First-principles data

MACE-MPA-0 (machine-learned potential) gives a (100)-oriented Pt<sub>3</sub>Rh surface [I4/mmm] (5.8 Å film) an E<sub>surf</sub> of 1.96 J/m2.
PBEsol gives the (100) surface of MgGa2SiAs4 [I-42m] (8.7 Å film) an E<sub>surf</sub> of 1.16 J/m2.
rev-vdW-DF2 predicts that a (100)-oriented Hf<sub>2</sub>IrSi<sub>2</sub> surface [P4/mbm] (9.3 Å film) (remark: doubtful: it includes the strain energy of another functional's geometry) has an E<sub>surf</sub> of 2.25 J/m2.
LDA predicts that a (010)-oriented Ga<sub>2</sub>InPSb<sub>2</sub> surface [Cm] (4.2 Å film) (remark: doubtful: it includes the strain energy of another functional's geometry) has an E<sub>surf</sub> of 0.55 J/m2.
PBEsol gives a (001)-oriented B<sub>3</sub>Fe<sub>4</sub> surface [C2/c] (11.1 Å film) an E<sub>surf</sub> of 3.80 J/m2.
SevenNet-0 (machine-learned potential) gives the (11-20) surface of HfZrO [P3m1] (8.1 Å film) an E<sub>surf</sub> of 1.53 J/m2.
r2SCAN predicts that a (100)-oriented Cl<sub>5</sub>NiRb<sub>2</sub> surface [I4mm] (10.5 Å film) has an E<sub>surf</sub> of 0.16 J/m2.
SevenNet-l3i5 (machine-learned potential) predicts that a (100)-oriented Cr<sub>2</sub>Si<sub>2</sub>Yb surface [I4/mmm] (7.4 Å film) has an E<sub>surf</sub> of 1.68 J/m2.
GAM gives a (100)-oriented ordered Hg<sub>0.75</sub>Zn<sub>0.25</sub>Se surface [I-42m] (6.0 Å film) (remark: doubtful: it includes the strain energy of another functional's geometry) an E<sub>surf</sub> of 0.36 J/m2.
rev-vdW-DF2 gives a (100)-oriented Al<sub>4</sub>AsGaSb<sub>4</sub> surface [Imm2] (8.6 Å film) (remark: doubtful: it includes the strain energy of another functional's geometry) an E<sub>surf</sub> of 0.68 J/m2.
r2SCAN predicts that a (110)-oriented Ir<sub>4</sub>NiY<sub>5</sub> surface [P4/mmm] (4.7 Å film) has an E<sub>surf</sub> of 1.23 J/m2.
PET-OMat-S (machine-learned potential) predicts that a (101)-oriented As<sub>2</sub>Co<sub>2</sub>Nd surface [I4/mmm] (7.4 Å film) has an E<sub>surf</sub> of 0.95 J/m2.
EAM (force field) gives the (100) surface of CoAu8 [I4/mmm] (13.0 Å film) (remark: not the ground state) an E<sub>surf</sub> of 1.18 J/m2.
r²SCAN+SOC predicts that the (110) surface of Ti2WRu [P4/mmm] (6.5 Å film) has an E<sub>surf</sub> of 2.87 J/m2.
PBEsol gives the (11-20) surface of KZnSb [P63/mmc] (4.5 Å film) an E<sub>surf</sub> of 0.46 J/m2.
OFR2 gives a (110)-oriented CoPTe surface [P2<sub>1</sub>/c] (12.2 Å film) (remark: doubtful: it includes the strain energy of another functional's geometry) an E<sub>surf</sub> of 1.31 J/m2.
HSE06 predicts that the (110) surface of Na2LiCoH6 [Fm-3m] (4.9 Å film) has an E<sub>surf</sub> of 0.57 J/m2.
MACE-MPA-0 (machine-learned potential) gives a (110)-oriented La<sub>2</sub>O surface [P4/mmm] (5.1 Å film) an E<sub>surf</sub> of 0.68 J/m2.
PBEsol predicts that a (100)-oriented Pd<sub>7</sub>Pt<sub>3</sub> surface [C2/m] (13.7 Å film) has an E<sub>surf</sub> of 2.19 J/m2.
r2SCAN gives the (010) surface of Ca2CdAs2 [Cmc21] (16.2 Å film) an E<sub>surf</sub> of 0.83 J/m2.
PBEsol gives the (311) surface of RhCo3 [Pm-3m] (5.4 Å film) an E<sub>surf</sub> of 2.80 J/m2.
PBEsol gives a (11-20)-oriented ordered Cd<sub>0.8</sub>Zn<sub>0.2</sub>Se surface [R3m] (4.2 Å film) an E<sub>surf</sub> of 0.28 J/m2.
PBEsol gives a (110)-oriented In<sub>2</sub>Ir surface [Fm-3m] (8.9 Å film) an E<sub>surf</sub> of 1.11 J/m2.
HISS+SOC predicts that a (010)-oriented CdHRb<sub>2</sub>Sb surface [P2<sub>1</sub>/m] (7.1 Å film) (remark: doubtful: it includes the strain energy of another functional's geometry) has an E<sub>surf</sub> of 0.29 J/m2.